Simulation summary

Task: estimate the r2SCAN with HSE06 band edges result for Cl on O's site in HfOS in P213 (in the growth that favours it most).
Answer: defect formation enthalpy with the Fermi energy at midgap 1.50 eV